Calculated properties

Formula & Space group & Method & Heat of formation [eV per atom] \\
\hline
O12 Rh2 S3 & #148 & r2SCAN & -1.20 \\
Cr1 Cu1 P2 Se6 & #5 & r²SCAN+rVV10 & -0.34 \\
Cu2WS4 & P-42m & r²SCAN+rVV10 & -0.51 \\
Au1 Cr1 Se2 & #166 & r2SCAN & -0.56 \\